Simulation summary

r2SCAN gives Am₂BaSi₂S₈ in Cc an E_f of -1.55 eV per atom.

r2SCAN+rVV10 predicts that ReK₂OBr₅ in I4mm has an E_f of -1.28 eV per atom.

r2SCAN gives Li2Sc2TiS6 in C2/m an E_f of -1.86 eV per atom.

r2SCAN+rVV10 predicts that C₉H₈Br₂O₃ in P2₁ has an E_f of -0.18 eV per atom.

r2SCAN predicts that AgAu₂Sb in P4/mmm has an E_f of 0.07 eV per atom.

r2SCAN gives Sn₂CeNa₃S₆ in C2/m an E_f of -1.23 eV per atom.

r2SCAN+rVV10 predicts that Bi₂YLiCs₂ in Ibam has an E_f of -0.78 eV per atom.

r2SCAN gives TiGaSr₂S₅ in Cmc2₁ an E_f of -1.77 eV per atom.

r2SCAN gives Co₃SrB₂ in P6/mmm an E_f of -0.05 eV per atom.

r2SCAN+rVV10 gives C₁₃H₁₁FO₄ in P-1 an E_f of -0.35 eV per atom.

r2SCAN+rVV10 predicts that GaCaI₃ in C2/m has an E_f of -1.19 eV per atom.

r2SCAN predicts that AuPdGdSi₂ in I-4m2 has an E_f of -0.79 eV per atom.

r2SCAN gives Pt₁₄MnW in P4/mmm an E_f of -0.23 eV per atom.

r2SCAN gives Ga₅Fe₂Ti₄ in P2/m an E_f of -0.35 eV per atom.

r2SCAN predicts that La2AgAlS5 in Cmc21 has an E_f of -1.76 eV per atom.

r2SCAN+rVV10 gives LaMg2Sb2 in Cmcm an E_f of -0.74 eV per atom.